Calculated properties

Formula & Case & Functional & Remark & Result \\
\hline
fluorinated α-Al2O3(0001), with 15.3 F per nm² & ligand transfer F* + SiCl4 → Cl* + SiFCl3, which hands Cl to a top Al atom (originally bonded to 3 O and 3 F; already with 2 Cl in place of as many F), 1.37 nm² cell & r²SCAN+rVV10 & a surface atom is also pulled from its site; the product has a lower form & length of the newly formed Cl-Al bond in the product 2.08 Å \\
clean Al-adatom AlN(000$\bar{1}$)-(2×2) surface & reaction HCl(g) → Cl* + H* (dissociative adsorption; Cl goes to the Al adatom and H to the N rest atom) at an adatom and the nearest rest atom (bare Al and bare N), 1.00 nm² surface cell & r²SCAN+rVV10 & - & Cl-Al bond length of the newly formed bond in the product 2.11 Å; H-N bond length of the newly formed bond in the product 1.02 Å \\